Calculated properties

trigonal KLi₃Nb₄O₈ (P3̄m1, #164)
functional: DFT (r2SCAN)
percentage area of the main crystallographic form in the equilibrium habit: 64 %
elongation of the equilibrium morphology: 1
E_form (5 nm NP): -2.433 eV per atom

trigonal KScSeS (P3m1, #156), (011̄1) face
functional: r²SCAN+rVV10
surface energy σ: 0.57 J/m^2

cubic Ir₂Sb (Fd3̄m, #227)
functional: DFT-PBE
calculated density: 15.46 g/cm3
decomposition energy (negative if stable): 623 meV per atom
cohesion energy: 5.34 eV per atom
Fermi-level density of states: 1.02 per eV per atom

CsCl-type ZrRu
functional: DFT-PBE
net spin moment: 0.00 Bohr magnetons per atom

orthorhombic IrBe (Cmcm, #63), (021) face
functional: DFT-PBE
work function Φ: 4.64 eV

Ba2Zn(BO3)2 (R-3m)
functional: NEVPT2
Ni²⁺ ³A_2 → ³T_2 transition energy: 0.91 eV
Ni²⁺ ³A_2 → ³T_1(F) transition energy: 1.55 eV
energy of the ³T_1(³P) absorption band of Ni²⁺: 3.19 eV

rhombohedral NaAcTe₂ (R3̄m, #166)
functional: hybrid DFT (HSE06)
calculated direct band gap: 2.92 eV

orthorhombic Pt₅In₃ (Immm, #71)
functional: DFT (r2SCAN)
formation energy: -0.48 eV per atom

NV⁻ in 3C-SiC at (+0.3, +0.3, +2)% strain
functional: r²SCAN with broken-symmetry determinants
singlet–triplet splitting E(singlet) − E(triplet): 0.20 eV

orthorhombic Y₂ThCu₄ (Imm2, #44)
functional: DFT (r2SCAN)
formation energy: -0.19 eV per atom

Pt₃Ag on Pt(111)
functional: VASP (RPBE)
d-band center: -1.94 eV
minimum exchange energy with the second layer: 0.05 eV
overpotential for the oxygen reduction reaction: 0.813 V

gunningite (ZnSO₄·H₂O)
functional: r²SCAN+rVV10
calculated density: 3.44 g/cm3
decomposition energy (negative if stable): -25 meV per atom
cohesion energy: 4.10 eV per atom
experiment: density = 3.2 g/cm³ (298 K)

NiB (Cmcm)
functional: DFT (r2SCAN)
calculated density: 7.30 g/cm3
decomposition energy (negative if stable): 2 meV per atom
cohesion energy: 5.64 eV per atom
Fermi-level density of states: 0.26 per eV per atom
experiment: density = 7.13 g/cm³ (CrB type)

H₂N–Si(μ-CH₂)Si–OH dimer structure strained by +0.5%
functional: VASP (PBE, half hole)
N(1s) core-electron binding energy shift: 0.56 eV

CeNiSi2 (Cmcm)
functional: DFT (r2SCAN)
calculated density: 6.25 g/cm3
decomposition energy (negative if stable): -40 meV per atom
cohesion energy: 5.34 eV per atom
Fermi-level density of states: 0.94 per eV per atom
experiment: density = 6.12 g/cm³ (CeNiSi2 type, X-ray density, X-ray diffraction)

ZrVP (Pnma), (102) surface
functional: r²SCAN+rVV10
surface energy σ: 2.63 J/m^2